With r²SCAN, we obtain for Pd at an interstitial site in Si (neutral charge state) (remark: rough, as an atom is too loosely held to be harmonic) a diagonal element of the isotropic on-site force-constant matrix of Pd of 3.2 eV/Å².